Simulation summary

GGA-PBEsol predicts that tetragonal TiNbO₄ (I4̄m2) has a V/N of 12.1 Å3/atom.